Simulation summary

orthorhombic calcium strontium copper oxide Ca2SrCuO4 (Cmmm) / DFT (r2SCAN) / volume: 14.4 Å^3/atom